r²SCAN+rVV10 predicts that the reaction Mo(CO)6 → Mo(CO)5* + CO at a full inhibitor layer of iodoethane (bound by EtI + H* → C2H5* + HI; 4.5 per nm²), less one molecule per cell, on amorphous Al$_2$O$_3$ with 7.2 OH/nm² (1.11 nm² of surface per supercell) (remark: not checked against measurements; one patch of a glass that a learned potential made; the separated products may be too high; the slab has a lower form) has a ΔE$_{rxn}$ (separated reactants → separated products) of 0.51 eV.
optB88-vdW//r²SCAN+rVV10 predicts that the reaction [C6H4N3]H* + Hf(NMe2)4 → [C6H4N3]Hf(NMe2)3* + HNMe2 (Hf(NMe2)4 = tetrakis(dimethylamido)hafnium) at a full inhibitor layer of benzotriazole (bound by benzotriazole → C6H5N3*; 1.9 per nm²) on clean Ru(0001) surface (1.57 nm² of surface per supercell) (remark: not checked against measurements) has an energy change of reaction from isolated reactants to adsorbed products of -1.47 eV and a ΔE$_{rxn}$ (separated reactants → separated products) of -1.19 eV.
RPBE//rev-vdW-DF2 gives *Al(C$_2$H$_5$)$_3$Cl + *Ir(CO)$_3$ → *Al(C$_2$H$_5$)$_2$Cl + *Ir(C$_2$H$_5$)(CO)$_3$ on the mixed Al/Ir-terminated IrAl(110) surface (remark: this method puts whole depositions too far uphill; a bond is so stretched that an adsorbate may be little more than its pieces) a ΔE$_{rxn}$ (species adsorbed separately) of -1.02 eV.
r²SCAN+rVV10 predicts that the etch step (*O)2(*S)SiF + CH3F(g) → (*O)(*S)SiF2 + *OCH3 (CH3F breaking the Si-O back bond; S in place of one of the site's O neighbours) on hydroxylated α-cristobalite SiO$_2$(101) surface with a single-silanol density of 4.9 OH/nm² (periodic surface cell, 1.63 nm² in area) (remark: not checked against measurements) has a ΔE$_{rxn}$ (separated reactants → product) of 0.31 eV.
RPBE//rev-vdW-DF2 gives the SiF$_3$(a) → SiF$_2$(a) + F(a) step on the C49-TiSi$_2$(021) slab terminated by Si (bulk cell with a < c < b) (remark: not checked against measurements) a ΔE$_{rxn}$ (species adsorbed separately) of 0.20 eV.
RPBE//rev-vdW-DF2 predicts that SiHBr$_3$(a) → SiBr$_3$(a) + H(a) on the W(110) facet (remark: not checked against measurements) has a ΔE$_{rxn}$ (species adsorbed separately) of -2.28 eV.
RPBE//rev-vdW-DF2 predicts that the reaction Al(N(CH3)2)(dmap)* → Al(N(CH3)2)* + dmap* on Al/Ni-terminated NiAl(110) (dmap: 1-dimethylamino-2-propoxide) (remark: this method puts whole depositions too far uphill) has a ΔE$_{rxn}$ (species adsorbed separately) of 0.95 eV.
optB88-vdW//r²SCAN+rVV10 predicts that the reaction [C5H4N]* + MoO2Cl2 → Cl* + [C5H4N]MoO2Cl* at a full inhibitor layer of pyridine (bound by pyridine → C5H4N* + ½ H2; 4.5 per nm²) on bare TiN(100) slab (1.78 nm² of surface per supercell) (remark: not checked against measurements) has an energy change of reaction from isolated reactants to adsorbed products of 0.64 eV.
rev-vdW-DF2 gives the reaction Al(CH3CH(CH2)CH3)2(CH3CH(CH3)O)* → Al(CH3CH(CH2)CH3)(CH3CH(CH3)O)* + CH3CH(CH2)CH3* on Al-terminated γ-TiAl(110) (remark: this method puts whole depositions too far uphill) a ΔE$_{rxn}$ (species adsorbed separately) of -0.13 eV.
optB88-vdW//rev-vdW-DF2 predicts that the elementary step MoBr$_4$* + SiI$_3$* → MoBr$_3$* + SiBrI$_3$* on Si-terminated tetragonal MoSi$_2$(112) (remark: this method puts whole depositions too far uphill) has a ΔE$_{rxn}$ (species adsorbed separately) of -0.31 eV.
optB88-vdW//rev-vdW-DF2 gives the reaction BHCl2* → BHCl* + Cl* on Ir(111) (remark: not checked against measurements) a ΔE$_{rxn}$ (species adsorbed separately) of -0.33 eV.
r²SCAN+rVV10//rev-vdW-DF2 predicts that the surface reaction Al(CH$_3$CH(CH$_2$)CH$_3$)3Cl(ads) + Ti(CH$_3$)Cl$_2$(ads) → Al(CH$_3$CH(CH$_2$)CH$_3$)2Cl(ads) + Ti(CH$_3$CH(CH$_2$)CH$_3$)(CH$_3$)Cl$_2$(ads) on Al$_3$Ti(110) with Al termination (remark: this method puts whole depositions too far uphill; may include the slab's own magnetism) has a ΔE$_{rxn}$ (species adsorbed separately) of -0.61 eV.